Simulation summary

When ordered Nb0.75Ta0.25O2 in C222 (at 4 GPa) is calculated with r²SCAN, the lattice constant a is 5.664 Å, the lattice constant b is 8.717 Å, the lattice constant c is 5.679 Å, the density is 6.960 g/cm³, the mean distance to the nearest neighbour is 1.983 Å and the shortest distance from O to its first shell of neighbours is 1.948 Å.
When VMoN2 in P-3m1 is calculated with SevenNet-l3i5 (machine-learned potential), the volume is 9 Å³/atom.
When InGa5P6 in Cm (+3% biaxial strain in the (001) plane, other dimensions held) is calculated with PBE0@PBE, the theoretical smallest direct gap is 2.065 eV.
We ran r²SCAN on ordered Sc0.5In0.5N in R-3m (+2.4% uniaxial strain along [1-100]) and found that its energy relative to the unstrained cell is 6.619 meV/atom and its uniaxial stress, positive in tension is 7.463 GPa.
We ran HSE on Ge2SbGaSe5 in P3m1 and found that its theoretical smallest direct gap is 0.589 eV.
We ran Stillinger-Weber (force field) on cubic CdSe in F-43m (+1.5% biaxial strain in the (111) plane) and found that its energy relative to the unstrained cell is 4.307 meV/atom and its mean in-plane stress, positive in tension is 1.630 GPa.
We ran MACE-MPA-0 (machine-learned potential) on SnCd3Se2Te2 in C2/m and found that its bulk modulus is 32 GPa.
When Sn2CGe in P3m1 is calculated with PET-OMat-S (machine-learned potential), the lowest optical phonon at the zone centre (negative if imaginary) is 54.44 cm⁻¹.
We ran PBE+U on K4MgFe3F12 in Cmmm and found that its net magnetic moment is 0.6 μB/atom.
We ran DFT-LDA on TiVO4 in Cm (+3% uniaxial strain along [010]) and found that its net magnetic moment is 0.2 μB/atom.
We ran GGA-PBE on ScAlN2 in P4/mmm and found that its shear modulus (Hill average) is 170.1 GPa, its Young's modulus (Hill average) is 402.8 GPa, its elastic constant C11 is 466.0 GPa, its elastic constant C12 is 52.00 GPa and its elastic constant C13 is 126.7 GPa.
We ran CHGNet 0.3.0 (machine-learned potential) on CaFeF4 in I4/mcm and found that its volume is 13 Å³/atom.